Calculations on an isolated pair of neutral Na and P atoms (lowest electronic state found, relative to the separate atoms) with scalar-relativistic MP2 (remark: not checked against measurements) yield an interatomic potential at 0.1 Å of 12196.6 eV, an interatomic potential at 0.125 Å of 8565.0 eV, an interatomic potential at 0.15 Å of 6323.4 eV, an interatomic potential at 0.2 Å of 3742.6 eV, an interatomic potential at 0.25 Å of 2358.6 eV and an interatomic potential at 0.3 Å of 1564.6 eV.
Calculations on fcc Ir(110) with a flat, clean surface (primitive surface cell) with PBEsol+SOC + Boltzmann transport (remark: the same calculation in r2SCAN missed its lab check) yield a non-specularity 1 − p of electron scattering (0 if specular) of 0.445, a (ρ_film − ρ0)·t/2 for a thick film with two identical surfaces, averaged over current directions of 3.27 μΩ cm nm, a (ρ − ρ_bulk)·d per surface of a thick film, current parallel to [1-10] of 2.46 μΩ cm nm, a (ρ − ρ_bulk)·d per surface of a thick film, current parallel to [001] of 4.07 μΩ cm nm, a pre-relaxation diffuseness 1 - p of electron scattering (0 if perfectly specular) of 0.443 and a (ρ − ρ_bulk)·d per surface of a thick film in the fully diffuse limit of 7.35 μΩ cm nm.